First-principles data

Crystal  Space group  Case  Theory  Result
CoH₃Sn  Cmcm  +3% axial strain in the [001] direction  PBE+D3(BJ)  distance from H to its farthest first-shell neighbor 1.613 angstrom; mean lateral strain ε_lat -0.489 %
H₄O₃Sr  Pmc2₁  (100) biaxial strain, ε = +1.6%  PBE+D3(BJ)  distance from H to its farthest first-shell neighbor 1.015 angstrom; ε⊥ (normal to the (100) plane) -0.927 %
Li6S2HI  C2  -3% biaxial strain in the (001) plane  PBEsol  distance from H to its farthest first-shell neighbor 1.821 angstrom; ε⊥ (normal to the (001) plane) 3.359 %
CuH₂InO₂  C2  pressurized to 12 GPa  PBEsol  distance from H to its farthest first-shell neighbor 1.004 angstrom; relative volume change -18.31 %